| formula | symmetry | case | theory | remark | result |
|---|---|---|---|---|---|
| Ca2Ru3CoB4 | P-4m2 | N-for-B substitution (N_{B}) (next to 4 Ru), 1/16 substitution | HSE06 hybrid DFT | - | substitution energy E_sub 0.94 eV |
| ordered In0.5Ga0.5Sb | R3m | neutral Sb antisite on the Ga site (Sb_{Ga}) (site 1 of 2), periodic cell with 32 atoms | r2SCAN meta-GGA | - | density of states within about 0.4 eV of the Fermi energy 0.140 states/eV per atom |
| Ga7P4AsSb2 | Cm | neutral missing Ga atom (V_{Ga}) (site 3 of 7), 28 atoms per supercell, pure elements as reference | r²SCAN+SOC | doubtful: it includes the strain energy of another functional's geometry | energy of formation 3.26 eV |
| AgZnPO4 (100) surface | I-4 | slab thickness = 5.1 Å | PBEsol+U | doubtful: it includes the strain energy of another functional's geometry | surface energy γ 0.56 J/m² |
| Ni2AgSn4 | R-3m | Pt-for-Ni substitution (Pt_{Ni}), 1/8 substitution | AM05 | doubtful: it includes the strain energy of another functional's geometry | substitution energy E_sub -0.60 eV |
| HfZrBi (100) surface | Pnma | slab thickness = 11.2 Å | BLYP | - | vacuum work function 2.33 eV |
| Rb6TeSF2 | Fm-3m | - | HSE06 hybrid DFT | - | bulk modulus K 19 GPa |
| NaMg2AlS4 | I-42m | - | PET-MAD-S 1.6 (machine-learned potential) | - | VRH shear modulus G 18.43 GPa; Young's modulus E in the Hill approximation 49.41 GPa; stiffness matrix element C11 79.26 GPa; stiffness matrix element C12 40.67 GPa; stiffness matrix element C13 45.79 GPa; stiffness matrix element C33 52.27 GPa |
| TiPdZn2 (110) surface | F-43m | slab thickness = 4.3 Å | HSE06 hybrid DFT | - | theoretical energy band gap 0.00 eV |
| Pd2CuAl3 | P-3m1 | - | PET-OMat-S (machine-learned potential) | - | stiffness matrix element C44 32.80 GPa; Hill-averaged Poisson ratio 0.376; aggregate compressional wave velocity V_P 5.188 km/s; transverse sound velocity v_t of the polycrystalline aggregate 2.310 km/s; Debye temperature Θ_D from the average sound velocity 320.9 K |
| SrPdSb (100) surface | I4_1md | slab thickness = 4.5 Å | TASK | - | vacuum work function 2.58 eV |
| BaSn2Ge2 | I4/mmm | neutral missing Ba atom (V_{Ba}), periodic cell with 25 atoms | r2SCAN meta-GGA | - | average outward relaxation of the first-neighbor shell around the defect -0.026 angstrom; maximum change in position of a host atom 0.135 angstrom |
| ordered In0.25Al0.75As0.25Sb0.75 | P1 | neutral missing Al atom (V_{Al}) (site 3 of 3), periodic cell with 32 atoms | DFT (PBEsol) | - | theoretical largest E_g near the Fermi energy 0.351 eV; theoretical electronic gap between occupied and empty levels 0.000 eV |
| TaMo2CN2 (11-20) surface | P-6m2 | slab thickness = 8.7 Å | GAM | doubtful: it includes the strain energy of another functional's geometry | surface energy γ 2.52 J/m² |
| ordered Ge0.5Si0.5O2 (010) surface | Pc | slab thickness = 21.2 Å | DFT (PBEsol) | - | E_vac − E_VBM 8.05 eV |
| Cr23C6 | Fm-3m | Pb-for-Cr substitution (Pb_{Cr}) (4-fold site), 1/23 substitution | HSE06 hybrid DFT | - | density of states within about 0.4 eV of the Fermi energy 0.565 states/eV per atom |
| SrRhZn | P4/nmm | - | r²SCAN+rVV10+SOC | - | E_f -0.38 eV/atom |
| Ta3WO6 | R3 | - | HSE12 | - | density of states within about 0.4 eV of the Fermi energy 0.342 states/eV per atom |
| Sn3Sb2As | I4/mmm | neutral missing Sb atom (V_{Sb}), periodic cell with 30 atoms | DFT (PBEsol) | - | density of states within about 0.4 eV of the Fermi energy 0.492 states/eV per atom |
| PtCu3 | Pm-3m | Ag-for-Pt substitution (Ag_{Pt}), 1/8 substitution | SG4 | - | density of states within about 0.4 eV of the Fermi energy 0.413 states/eV per atom |
| UBC (100) surface | Cmcm | slab thickness = 7.2 Å | PBEsol+SOC | - | density of states within about 0.2 eV of the Fermi energy 1.694 states/eV per atom |
| CaPd6As4 | P-6m2 | neutral missing As atom (V_{As}) (6-fold site), 33 atoms per supercell, pure elements as reference | r2SCAN meta-GGA | - | energy of formation 1.27 eV |
| Y2SiSe | I4_1/amd | - | r2SCAN meta-GGA | - | E_f -1.55 eV/atom |
| Zn2SiO4 (100) surface | I-42m | slab thickness = 11.8 Å | HSE06 hybrid DFT | - | conduction band minimum below the vacuum level 4.78 eV |
| Hf3Ti7Ga3Sb3 | P-62m | neutral Ga antisite on the Sb site (Ga_{Sb}), periodic cell with 32 atoms | r²SCAN+SOC | - | density of states within about 0.4 eV of the Fermi energy 0.682 states/eV per atom |
| ordered MgSe0.5Te0.5 (11-20) surface | P3m1 | slab thickness = 11.0 Å | DFT (PBEsol) | - | surface energy γ 0.36 J/m² |
| SrH4N2 (110) surface | I4_1/amd | slab thickness = 5.8 Å | r2SCAN meta-GGA | - | E_vac − E_VBM 4.31 eV |
| VW2Si6 | C222 | neutral C interstitial (C_{i}), periodic cell with 36 atoms | mBEEF | - | density of states within about 0.4 eV of the Fermi energy 0.231 states/eV per atom |
| Na5PuO6 | C2/m | F-for-O substitution (F_{O}) (site 1 of 2), 1/18 substitution | DFT (PBEsol) | - | length of lattice vector a 5.810 angstrom; lattice constant b 9.915 angstrom; length of lattice vector c 5.739 angstrom; ⟨d_NN⟩ at the dopant site 2.338 angstrom; per-atom volume change ΔV/V_0 0.421 % |
| perovskite KVF3 | Pm-3m | Ba-for-K substitution (Ba_{K}), 1/8 substitution | vdW-DF-C09 | not the ground state | theoretical largest E_g near the Fermi energy 0.341 eV; theoretical electronic gap between occupied and empty levels 0.000 eV |
| tetragonal MoO2 | - | - | vdW-DF2 | - | density of states within about 0.2 eV of the Fermi energy 0.358 states/eV per atom; spin polarisation in the vicinity of the Fermi level 40.15 %; maximum local spin moment 1.754 μB |
| Y3Sc2 | - | (001) slab, ~8 Å slab cut parallel to {11-21} of the hexagonal parent structure, with La occupying the outermost Sc sites | HSE12s | - | theoretical energy band gap 0.00 eV |